formula, space group, functional, result
marcasite-type RuSb₂, -, DFT (r2SCAN), percent change of axes for 1 percent of volume (a) 0.24; percent change of axes for 1 percent of volume (b) 0.29; percent change of axes for 1 percent of volume (c) 0.46
Zr3TaC4, Cmmm, DFT (r2SCAN), percent change of axes for 1 percent of volume (a) 0.33; percent change of axes for 1 percent of volume (b) 0.34; percent change of axes for 1 percent of volume (c) 0.33
InGeSe3, P-31m, r²SCAN+rVV10, percent change of axes for 1 percent of volume (a) 0.13; percent change of axes for 1 percent of volume (c) 0.74
Cu(AsF6)2, P-1, r²SCAN+rVV10, percent change of axes for 1 percent of volume (a) 0.43; percent change of axes for 1 percent of volume (b) 0.18; percent change of axes for 1 percent of volume (c) 0.40
WSeS, P3̄m1, r²SCAN+rVV10, percent change of axes for 1 percent of volume (a) 0.11; percent change of axes for 1 percent of volume (c) 0.78
InGaO₃, R3̄, DFT (r2SCAN), percent change of axes for 1 percent of volume (a) 0.29; percent change of axes for 1 percent of volume (c) 0.43
ordered Hg₀.₅Cd₀.₅Te, R3m, r²SCAN+rVV10, percent change of axes for 1 percent of volume (a) 0.33; percent change of axes for 1 percent of volume (c) 0.34
SrPdIn₂, Cmcm, DFT (r2SCAN), percent change of axes for 1 percent of volume (a) 0.02; percent change of axes for 1 percent of volume (b) 0.67; percent change of axes for 1 percent of volume (c) 0.31
MgRh₆As₄, P6̄m2, DFT (r2SCAN), percent change of axes for 1 percent of volume (a) 0.28; percent change of axes for 1 percent of volume (c) 0.43
ordered Mg₀.₅Hg₀.₅S, P3m1, DFT (r2SCAN), percent change of axes for 1 percent of volume (a) 0.34; percent change of axes for 1 percent of volume (c) 0.31
Ba4In2Te2Se5, P4/mbm, r²SCAN+rVV10, percent change of axes for 1 percent of volume (a) 0.37; percent change of axes for 1 percent of volume (c) 0.27
Sr₇Ir₄O₁₉, P1̄, DFT (r2SCAN), percent change of axes for 1 percent of volume (a) 0.27; percent change of axes for 1 percent of volume (b) 0.37; percent change of axes for 1 percent of volume (c) 0.31